{"formula": "black phosphorus", "case": "uniaxially strained by -1.5% along [100]", "xc": "HSE06+D3(BJ)", "E_strain [meV per atom]": 2.271, "uniaxial normal stress (compression negative) [GPa]": -2.779}
{"formula": "Zn2CdCaS4", "sg": "Amm2", "case": "+1.5% [100] uniaxial strain, lateral dimensions fixed", "xc": "r2SCAN", "min. optical phonon freq. at Γ (imag. as negative) [cm^-1]": 51.00, "mean high-frequency relative permittivity": 5.013, "mean long-wavelength refractive index": 2.239}
{"formula": "RhMo4", "sg": "R-3m", "xc": "MACE-MPA-0 (machine-learned potential)", "formation enthalpy [eV atom⁻¹]": 0.1}
{"formula": "Zr2MgIn", "sg": "Cmmm", "xc": "PBEsol", "V/N [Å³/atom]": 21}
{"formula": "VTe2", "sg": "R3m", "xc": "rVV10", "total magnetic moment per atom [μB per atom]": 0.3}
{"formula": "ZnCoHf", "sg": "Cmcm", "case": "uniaxially strained by +0.75% along [100]", "xc": "r2SCAN", "min. optical phonon freq. at Γ (imag. as negative) [cm^-1]": 120.3}
{"formula": "AlIn2Sb3", "sg": "P3m1", "xc": "HSE06", "calculated direct band gap [eV]": 0.792}
{"formula": "Al3NiCo2", "sg": "P4/mmm", "xc": "PBEsol+SOC", "calculated band-gap energy [eV]": 0.0}
{"formula": "AlGa3Sb3As", "sg": "Pm", "xc": "MACE-MPA-0 (machine-learned potential)", "bulk modulus B [GPa]": 51}
{"formula": "gamma-tungsten trioxide", "xc": "r2SCAN", "remark": "doubtful: the cells may differ in a second way, such as a distortion that only some of them made, so their differences needn't come from the stated change; without LO-TO splitting", "ω_max(Γ) [cm^-1]": 1077}
{"formula": "CdSrBa2S4", "sg": "Cmmm", "xc": "r2SCAN", "min. optical phonon freq. at Γ (imag. as negative) [cm^-1]": -56.84, "mean high-frequency relative permittivity": 5.097, "mean long-wavelength refractive index": 2.258}
{"formula": "V3TiRh2", "sg": "P4mm", "xc": "PBEsol", "bulk modulus B [GPa]": 218}
{"formula": "CuPtIr", "sg": "P4/nmm", "xc": "MACE-MPA-0 (machine-learned potential)", "V/N [Å³/atom]": 14}
{"formula": "Ge2S3Se", "sg": "Pm", "case": "(100)-plane biaxial strain: -1%", "xc": "rVV10", "min. optical phonon freq. at Γ (imag. as negative) [cm^-1]": 84.09}
{"formula": "Al3Cu3Ir2", "sg": "P-62m", "xc": "r2SCAN", "calculated density [g/cm^3]": 9.888, "nearest-neighbor distance averaged over all atoms [Å]": 2.503, "unit cell dimension a [Å]": 6.708, "c [Å]": 2.827, "average nearest-neighbor distance at the 11-coordinate Ir site [Å]": 2.624}
{"formula": "AgRuSc2C", "sg": "P4/mmm", "xc": "r2SCAN", "formation enthalpy [eV atom⁻¹]": -0.5}
{"formula": "Ga3AlN3As", "sg": "Cm", "xc": "MS-B86bl", "N(E) within ~0.2 eV of EF [states/eV per atom]": 0.072}
{"formula": "V3NbTa2C3", "sg": "P3m1", "xc": "r2SCAN", "phonon contribution to the basal-plane electrical resistivity at 300 K [micro-ohm cm]": 26.59, "phonon-limited resistivity along the c axis at 300 K [micro-ohm cm]": 22.91, "total EPC strength λ": 0.195, "electron mean free path λ (300 K) [nm]": 11.04}
{"formula": "Mg6S2Te3Se", "sg": "P1", "xc": "SCAN", "remark": "doubtful: it includes the strain energy of another functional's geometry", "formation enthalpy [eV atom⁻¹]": -1.3}
{"formula": "Mo3TaNb2", "sg": "Cmm2", "xc": "PBEsol", "remark": "without LO-TO splitting", "ω_max(Γ) [cm^-1]": 258}
{"formula": "Al3ZnCa3Ge2", "sg": "P-62m", "xc": "PBEsol", "V/N [Å³/atom]": 20}
{"formula": "NbMoCN", "sg": "R3m", "case": "on the lattice of NbZrCN", "xc": "PET-OMat-S (machine-learned potential)", "remark": "without LO-TO splitting", "ω_max(Γ) [cm^-1]": 605}
{"formula": "VHfSi2O7", "sg": "C2", "xc": "CHGNet 0.3.0 (machine-learned potential)", "remark": "without LO-TO splitting", "ω_max(Γ) [cm^-1]": 1019}
{"formula": "tetragonal hafnium oxide", "case": "(110)-plane biaxial strain: -1.5%", "xc": "PBEsol", "E_strain [meV per atom]": 7.782, "average in-plane normal stress (+ tensile, − compressive) [GPa]": -7.478}
{"formula": "Mg4S2SeTe", "sg": "Pm", "xc": "HSE06", "calculated band-gap energy [eV]": 2.9}
{"formula": "WLuSr2O6", "sg": "C2/m", "xc": "r2SCAN", "remark": "without LO-TO splitting", "ω_max(Γ) [cm^-1]": 811}
{"formula": "MgRbSbBr6", "sg": "P312", "xc": "PET-OMat-S (machine-learned potential)", "bulk modulus B [GPa]": 12}
{"formula": "1T-zirconium ditelluride", "case": "uniaxially strained by +3% along [11-20]", "xc": "BEEF-vdW", "remark": "without LO-TO splitting", "ω_max(Γ) [cm^-1]": 199}
{"formula": "BaZrAsPO8", "sg": "Cm", "case": "-2.4% biaxial strain in the (001) plane", "xc": "HSE06", "calculated direct band gap [eV]": 6.074}
{"formula": "C3IN", "sg": "P21/m", "case": "at 3 GPa", "xc": "LDA", "calculated direct band gap [eV]": 2.241}
{"formula": "Zn3CdBe3S7", "sg": "R3m", "xc": "PBEsol", "bulk modulus B [GPa]": 80}
{"formula": "AlNiRuZr", "sg": "F-43m", "xc": "vdW-DF3-opt2", "calculated band-gap energy [eV]": 0.0}